Computed values

compound  space group  system  method  result
ordered Mg0.5Hg0.5O  R-3m, No. 166  temperature: 300, bands: hse06, carriers: holes, doping: 19  AMSET (r²SCAN's bands fitted to HSE06's, with spin-orbit coupling)  S (AMSET, p = 10¹⁹ cm⁻³, T = 300 K) 383 uV/K
LuSI  Pmmn, No. 59  temperature: 300, carriers: holes, doping: 19  AMSET in r²SCAN with spin-orbit coupling  S (AMSET, p = 10¹⁹ cm⁻³, T = 300 K) 239 uV/K
PbGeTe2  R3m, No. 160  temperature: 300, carriers: holes, doping: 19  AMSET in r²SCAN with spin-orbit coupling  S (AMSET, p = 10¹⁹ cm⁻³, T = 300 K) 295 uV/K
γ-P3N5  -  -  AMSET (r²SCAN's bands fitted to HSE06's, with spin-orbit coupling)  S (AMSET, p = 10¹⁹ cm⁻³, T = 300 K) 431 uV/K; 1/τ_POP (holes, pure crystal, 300 K) 8.0 per ps
barium zinc sulfide (Ba2ZnS3)  Pnma, No. 62  temperature: 300, bands: hse06, carriers: holes, doping: 19  AMSET (r²SCAN's bands fitted to HSE06's, with spin-orbit coupling)  S (AMSET, p = 10¹⁹ cm⁻³, T = 300 K) 309 uV/K